| Formula | Case | Theory | Remark | Result |
|---|---|---|---|---|
| o-Ni4B3 | - | r²SCAN+rVV10//rev-vdW-DF2 | not checked against measurements | ΔH_f(298 K), harmonic approximation -0.301 eV per atom |
| gas-phase reaction SiBrCl3 → SiCl3 + Br | - | a collision-limit estimate on CCSD(T)//PBE0-D3(BJ) with Lindemann falloff | not checked against measurements | log10(k_max / s⁻¹) at 300 °C in 100 Pa N2, with k_max an upper bound on the rate constant -18.5 |
| pair of neutral Zn and Cs atoms in vacuum | lowest-lying electronic state obtained | scalar-relativistic r²SCAN | - | ε_HOMO(R = 0.7 Å) -2.75 eV; ε_HOMO(R = 0.8 Å) -2.45 eV; ε_HOMO(R = 0.9 Å) -2.43 eV; ε_HOMO(R = 1 Å) -2.49 eV; ε_HOMO(R = 1.1 Å) -2.57 eV; ε_HOMO(R = 1.2 Å) -2.61 eV |
| bare W(110) | one impact of a neutral 25 eV Cl atom, incident along the normal, aimed at a point 0.1 Å from the highest W atom, on a line that passes 0.10 Å from W at the top and 1.48 Å from W 2.1 Å below the top, slab at 0 K | r²SCAN molecular dynamics | one trajectory, not a mean | end-of-run kinetic energy of the non-escaping atoms at t = 312 fs 4.84 eV; ΔPE at the last time step (312 fs) 5.36 eV; time-integrated power lost through damping to the surrounding solid at the end of the 312 fs trajectory 2.36 eV |